Simulation summary

crystal  space group  method  remark  enthalpy of mixing ΔH_mix from the P-3m1 end members Ba₃P₂S₈ and Ba₃As₂S₈ [meV per atom]
Ba₃AsPS₈  No. 156  PBEsol+D3(BJ)  doubtful: the cell and its end members may not have kept one structure  2.901